Computed values

- corundum (Al<sub>2</sub>O<sub>3</sub>), Al-site Pt (PtAl), charge -2, spin 1/2, about C1 symmetry, nucleus: O with 4 Al at 1.86 to 1.99 Å, 2.82 Å from the atom with the most spin: r2SCAN on HSE06 geometries (remark: this charge is never the stable one; in a test radical the isotropic part was over 25% off the all-electron value) isotropic ¹⁷O HFCC -3.62 MHz, anisotropic ¹⁷O hyperfine coupling constant b (A∥ = a + 2b) -1.26 MHz
- antipolar orthorhombic (Pbca) HfO2 with La on 6.25% of the cation sites and compensating vacancies on 1.56% of the O sites, clamped to the polar phase's (001) plane at -1% biaxial strain, in its own lowest orientation, one quasi-random Hf30La2O63 cell: r2SCAN+rVV10 (remark: not checked against measurements) total energy relative to the ferroelectric orthorhombic (Pca2_1) film -16.7 meV per formula unit